DFT results

SrY2H8 [P4/mmm] by GGA-PBEsol -> G_H 26.85 GPa, Young's modulus E in the Hill approximation 66.34 GPa, second-order elastic constant C11 79.39 GPa, second-order elastic constant C12 30.40 GPa, second-order elastic constant C13 21.36 GPa, second-order elastic constant C33 72.60 GPa
Ba2Bi2S7 [Imma] by MACE-MPA-0 (machine-learned potential) -> G_H 15.29 GPa, Young's modulus E in the Hill approximation 41.46 GPa, Poisson's ratio (Voigt–Reuss–Hill average) 0.356, polycrystalline longitudinal sound velocity 3.783 km s⁻¹, transverse wave speed c_T in a polycrystalline solid 1.789 km s⁻¹, elastic-constant Debye temperature T_D 195.1 K
MoNbV2C3 [R3m] by MACE-MPA-0 (machine-learned potential) -> G_H 110.0 GPa, Young's modulus E in the Hill approximation 292.8 GPa, second-order elastic constant C11 464.3 GPa, second-order elastic constant C12 188.9 GPa, second-order elastic constant C13 218.1 GPa, second-order elastic constant C33 425.3 GPa
YCoGe2 [Cmcm] by MACE-MPA-0 (machine-learned potential) -> G_H 40.11 GPa, Young's modulus E in the Hill approximation 106.9 GPa, Poisson's ratio (Voigt–Reuss–Hill average) 0.333, polycrystalline longitudinal sound velocity 4.858 km s⁻¹, transverse wave speed c_T in a polycrystalline solid 2.431 km s⁻¹, elastic-constant Debye temperature T_D 310.2 K
Ti2Fe2Rh2AlGa [P-4m2] by r²SCAN -> G_H 128.0 GPa, Young's modulus E in the Hill approximation 320.4 GPa, second-order elastic constant C11 386.6 GPa, second-order elastic constant C12 125.7 GPa, second-order elastic constant C13 132.5 GPa
Ba5As2OTe [P4/mmm], on the lattice of Ba5Sb2OTe by r²SCAN -> G_H 18.72 GPa, Young's modulus E in the Hill approximation 45.57 GPa, second-order elastic constant C11 61.72 GPa, second-order elastic constant C12 11.00 GPa, second-order elastic constant C13 13.31 GPa
Ca2MgO3 [P-3m1] by MACE-MPA-0 (machine-learned potential) -> G_H 75.30 GPa, Young's modulus E in the Hill approximation 185.4 GPa, second-order elastic constant C11 209.8 GPa, second-order elastic constant C12 73.32 GPa, second-order elastic constant C13 55.81 GPa, second-order elastic constant C33 244.5 GPa
Ta2NbS4 [Pm] by PET-MAD-S 1.6 (machine-learned potential) -> G_H 60.27 GPa, Young's modulus E in the Hill approximation 148.3 GPa, Poisson's ratio (Voigt–Reuss–Hill average) 0.230, polycrystalline longitudinal sound velocity 4.889 km s⁻¹, transverse wave speed c_T in a polycrystalline solid 2.895 km s⁻¹, elastic-constant Debye temperature T_D 356.3 K
RbZn2Cl5 [C2] by PET-MAD-S 1.6 (machine-learned potential) -> G_H 3.90 GPa, Young's modulus E in the Hill approximation 10.22 GPa, Poisson's ratio (Voigt–Reuss–Hill average) 0.309, polycrystalline longitudinal sound velocity 2.200 km s⁻¹, transverse wave speed c_T in a polycrystalline solid 1.156 km s⁻¹, elastic-constant Debye temperature T_D 126.8 K
HgO [I4/mmm] by rev-vdW-DF2 -> G_H 13.28 GPa, Young's modulus E in the Hill approximation 38.46 GPa, Poisson's ratio (Voigt–Reuss–Hill average) 0.448
MgGeZn4O6 [P3] by SevenNet-l3i5 (machine-learned potential) -> G_H 29.36 GPa, Young's modulus E in the Hill approximation 79.70 GPa, second-order elastic constant C11 140.1 GPa, second-order elastic constant C12 87.01 GPa, second-order elastic constant C13 64.37 GPa, second-order elastic constant C33 130.9 GPa
Y2PdMn3Ga4 [P-4m2] by PET-OMat-S (machine-learned potential) (remark: doubtful: it relaxed to a cell whose proportions differ from the given one's by over 8%) -> G_H 25.13 GPa, Young's modulus E in the Hill approximation 65.90 GPa, second-order elastic constant C11 76.43 GPa, second-order elastic constant C12 54.79 GPa, second-order elastic constant C13 46.18 GPa, second-order elastic constant C33 77.43 GPa